Simulation summary

Calculations on NbNS (Pmmn) with r²SCAN+rVV10 yield a volume of 17.3 Å³ per atom. Calculations on sodium chromium titanium oxide (Na3Cr3TiO8) (R-3m) with r²SCAN+U yield a volume of 10.9 Å³ per atom.